| crystal | symmetry | functional | remark | enthalpy of mixing ΔH_mix from the Imma end members MgGaAlO4 and ZnGaAlO4 [meV atom⁻¹] |
|---|---|---|---|---|
| orthorhombic MgZnGa2Al2O8 | Imm2, no. 44 | RPA@r2SCAN | doubtful: it includes the strain energy of another functional's geometry | -0.890 |